With harmonic transition-state theory on r²SCAN+rVV10//rev-vdW-DF2, we obtain for bond scission in CHCC* to give CH* and C2* on Si-terminated CoSi$_2$(111) with a pre-existing O adlayer of 8.1 atoms per nm² (1.12 nm² of surface per periodic cell) (remark: the same calculation in rev-vdW-DF2 missed its lab check on clean surfaces' barriers; the surface itself rearranges; the layer rearranges into a lower form than its reference; an adsorbed state may be short-lived; the layer has a lower arrangement that the search missed; the barrier may be too high, as the path starts above the reactants' lowest state; counts from the reactant's rearranged layer; the top may be too high, as its layer is in a higher form than the reactant's; the search may have missed a lower arrangement of the layer; may include a further rebuilding of the surface) a log₁₀ of the forward rate constant k$_f$ (s⁻¹) at 200 °C of -9.4, a log₁₀ of the forward rate constant k$_f$ (s⁻¹) at 300 °C of -5.5, a log₁₀ of the forward rate constant k$_f$ (s⁻¹) at 400 °C of -2.8 and a base-10 logarithm of the per-site reverse rate constant in s⁻¹ at 300 °C and unit coverages of 9.1.
Calculations on the reaction SiHOC(CH3)(CHC(CH3)(O))* → SiOC(CH3)(CHC(CH3)(O))* + H* on Ni/Si-terminated NiSi(010) (axes b < a < c) with RPBE//rev-vdW-DF2 yield an energy barrier for the surface reaction from the adsorbed initial state of 0.23 eV.
With rev-vdW-DF2, we obtain for CH$_2$CO* → CH$_2$C* + O* on Cu(111) a r(C···O) of the scissile bond in the transition structure of 1.99 Å, a magnitude of the TS imaginary frequency with the slab atoms held fixed of 398 cm-1, a net QTAIM charge on the adsorbate in the transition state of -1.05 e and a zero-point energy correction to the forward activation energy of -0.06 eV.
Calculations on the W-doped Σ5 (001) twist grain boundary of bcc Mo (on Mo sites, solute coverage 1.01 atoms/nm²) with PBEsol + Landauer transport (remark: the same calculation in r2SCAN missed its lab check on pure metals' clean boundaries; the solute hardly binds there; the solute's site lies off the boundary plane; may not be converged) yield a solute-induced increase in specific grain boundary resistance of 0.010 fΩ m², an area-specific resistance of 1.08 fΩ m², a mean probability of electron backscattering at the interface of 57.8 % and a Landauer conductance per unit cross-sectional area of 0.5373 ×10¹⁵ S/m².
With r²SCAN+rVV10, we obtain for a free-standing (112) slab of tetragonal (P42/nmc) Hf$_{0.5}$Zr$_{0.5}$O$_2$ with 8 cation layers (cations ordered in alternating Hf and Zr planes, 1 HF added to each face of the 37 Å² surface cell, Miller indices for a 3.6 × 3.6 × 5.2 Å cell) (remark: not checked against measurements; it may have no barrier to the lower form; sensitive to the arrangement of H; only metastable; the k-mesh can miss a band edge) an ionisation energy I measured to the upper of the slab's two vacuum levels of 8.32 eV, an E$_{vac}$ − E$_{VBM}$ at the surface with the lower E$_{vac}$ of 8.22 eV, a higher-vacuum-level-side electron affinity of 3.85 eV, an electron affinity of the surface with the lower vacuum level of 3.75 eV and a calculated VBM–CBM gap (counting any surface states) of 4.47 eV.
Calculations on an ordered monolayer of the thiol C12H23F3S (R-SH → RS* + H*, R = 12,12,12-trifluorododecyl, H* on a surface anion) on adsorbate-free Cu$_2$O(111) (Γ = 3.23 molecules nm⁻², 1/cell) with rev-vdW-DF2 (remark: not checked against measurements; a non-stoichiometric surface may be more stable; includes a rearrangement of the surface) yield a grafting energy per molecule from the vapour onto the ungrafted surface (favourable when negative) of -2.66 eV and a SAM formation energy per area vs the unfunctionalized surface and gas-phase precursor (favorable when negative) of -8.6 eV/nm².
With r²SCAN+rVV10//rev-vdW-DF2, we obtain for scission of surface-bound CCHCC into surface-bound CHC and C2 on Ir(211) (remark: the same calculation in rev-vdW-DF2 missed its lab check) an energy barrier for the surface reaction from the adsorbed initial state of 1.11 eV.
Calculations on the reaction Si-H* + HfCl4 → Si-Cl* + HfHCl3 on H-terminated 4H-SiC(0001) (one H per surface Si atom) (supercell area 0.98 nm², p$_{gas}$ = 10 Pa) with transition-state theory on HSE06-D3(BJ)//r²SCAN+rVV10 (remark: r2SCAN+rVV10 missed its lab check on sticking probabilities; on the hexagonally stacked one of this polytype's two terraces; other bonds change too) yield a log10 of net reaction events per site per second at 150 °C, disregarding competing reactions of -12.2, a log10 of net reaction events per site per second at 250 °C, disregarding competing reactions of -10.0, a log10 of net reaction events per site per second at 350 °C, disregarding competing reactions of -8.4 and a log10 of net reaction events per site per second at 450 °C, disregarding competing reactions of -7.3.